Calculations on MnRhCoAl in P-43m with HSE06 (remark: doubtful: it includes the strain energy of another functional's geometry) yield an E_f of -0.63 eV/atom.
Calculations on Cd2Zn2STe3 in R3m with r2SCAN yield an E_f of -0.55 eV/atom.
Calculations on Cs2F5Ni in No. 123 with HSE06 yield an E_f of -2.53 eV/atom.
Calculations on BaAg2GeSSe3 in P1 with SevenNet-l3i5+D3(BJ) (machine-learned potential) yield an E_f of -0.75 eV/atom.
With HSE06, we obtain for CrRh2Sn in No. 225 (remark: doubtful: it includes the strain energy of another functional's geometry) an E_f of -0.57 eV/atom.
With r2SCAN, we obtain for Cr6Ge6Zr in No. 191 an E_f of -0.06 eV/atom.
Calculations on Co4FePt in No. 191 with PBEsol yield an E_f of 0.00 eV/atom.
Calculations on Lu4P3Bi in Pm-3m with vdW-DF2 yield an E_f of -1.19 eV/atom.
With PBEsol+D3, we obtain for Ca4N2HBr in R-3m an E_f of -1.54 eV/atom.
Calculations on Hg4PbSe2Te3 in No. 119 with PBEsol yield an E_f of -0.13 eV/atom.
Calculations on Co2NiPtSi4 in No. 38 with PET-OMat-S (machine-learned potential) yield an E_f of -0.47 eV/atom.
With r2SCAN+rVV10, we obtain for Hf4PtSe5Te5 in P3m1 an E_f of -1.08 eV/atom.
Calculations on As4CSi2 in No. 41 with PET-OMat-S (machine-learned potential) yield an E_f of 0.49 eV/atom.
Calculations on Be3HgS4 in No. 215 with PBEsol yield an E_f of -0.79 eV/atom.
With r2SCAN+rVV10, we obtain for MoSeTe5Ti2 in No. 8 an E_f of -0.59 eV/atom.
With optPBE-vdW, we obtain for Mo2Se4Te2V in No. 156 (remark: doubtful: it includes the strain energy of another functional's geometry) an E_f of -0.49 eV/atom.